DFT results

1. ZnAl4As4Se [#160]: r²SCAN + SOC ni at 900 K 1.5e+15 per cm³
2. Bi3SbTe6 [#11]: HSE06 + SOC ni at room temperature 3.1e+15 per cm³, ni at 600 K 1.2e+18 per cm³, ni at 900 K 1.1e+19 per cm³
3. half-Heusler MgCuSb: HSE06 + SOC ni at room temperature 4.7e+20 per cm³, ni at 600 K 4.9e+20 per cm³, ni at 900 K 5.2e+20 per cm³
4. NdZnSbO [#129]: r²SCAN + SOC (remark: The undoped crystal's own electrons and holes change the coefficient by 10 μV/K or more up to 10¹⁸ per cm³ at 300 K, up to 10¹⁹ at 600 K and up to 10²⁰ at 900 K, and the second set's often at heavier doping and lower temperature too. Those values, of which some even have their sign reversed, hang on the gap, and on giving electrons and holes the same relaxation time. r2SCAN usually makes a gap too narrow. In the DFT code and without spin-orbit coupling, HSE06 gives these bands a gap of 0.83 eV) ni at room temperature 7.2e+16 per cm³, ni at 600 K 2.3e+18 per cm³, ni at 900 K 1.1e+19 per cm³
5. Si2Te3S [#8]: r²SCAN + SOC (remark: The undoped crystal's own electrons and holes change the coefficient by 10 μV/K or more up to 10¹⁹ per cm³ at 900 K, and the second set's often at heavier doping and lower temperature too. Those values hang on the gap, and on giving electrons and holes the same relaxation time. r2SCAN usually makes a gap too narrow. HSE06 gives these bands a gap of 1.38 eV) ni at 600 K 1.4e+16 per cm³, ni at 900 K 5.3e+17 per cm³
6. Cu4SnP10 [#160]: HSE06 + SOC ni at 600 K 1.2e+15 per cm³, ni at 900 K 1e+17 per cm³
7. lead diselenide (PbSe2) [#140]: r²SCAN + SOC (remark: The undoped crystal's own electrons and holes change the coefficient by 10 μV/K or more up to 10²⁰ per cm³ at 300 K, up to 10²⁰ at 600 K and up to 10²⁰ at 900 K, and the second set's often at heavier doping and lower temperature too. Those values, of which some even have their sign reversed, hang on the overlap, and on giving electrons and holes the same relaxation time. r2SCAN can close a real gap. HSE06 gives these bands no gap) ni at room temperature 2.5e+19 per cm³, ni at 600 K 4.3e+19 per cm³, ni at 900 K 7.1e+19 per cm³
8. Sc2Te3 [P21/m]: HSE06 + SOC ni at room temperature 3.1e+14 per cm³, ni at 600 K 2.6e+17 per cm³, ni at 900 K 3.3e+18 per cm³